DFT results

According to PET-OMAD-S (machine-learned potential), Ba2GeO2Te2(010) in P21/m (6.4 Å film) has a specific surface energy of 0.19 J m⁻².
According to r2SCAN+D4, BeCu2I4(101) in I-42m (15.8 Å film) has a specific surface energy of 0.21 J m⁻².
According to GGA-PBEsol, the (11-20) surface of Nb4SnC2P in P-6m2 (6.5 Å film) has a specific surface energy of 2.52 J m⁻².
According to r2SCAN+D3(BJ)-ATM, ordered Mg0.5Zn0.5S(001) in Pnma (13.7 Å film) has a specific surface energy of 0.70 J m⁻².